Computed values

Q: What does r2SCAN+rVV10 give for an F atom (bonded to Ge of the surface) of reacted NF3 (split into F2N (on Ge) and F (on Ge)) on germanium (100) surface (2×1) whose dimers each carry one hydrogen atom and one OH group, with all the groups on the same side of the row (coverage 0.78 per nm²) (remark: other products may be lower)?
A: The d(F–Ge_surf) is 1.76 Å and the vertical distance above the highest heavy atom of the adsorbate-free surface is 0.2 Å.